CuAlTe2 [I-42d], (101) surface, ending in Te over Al, from the bulk band edges | r2SCAN+rVV10 | ionization potential: 5.0 eV
Ga2BaO3S(010) surface [Imm2], Ba2S2 termination above 2 O, from the bulk band edges | HSE06 | ionization potential: 6.2 eV
CdMg5S6(111) surface [C2/m], Mg2S2 termination above MgCdS2, from the bulk band edges | r²SCAN | ionization potential: 5.5 eV
Ge7Si25(001) surface [P1], GeSi3 termination above Ge2Si2, GeSi3 and GeSi3, from the bulk band edges | r²SCAN | ionization potential: 5.0 eV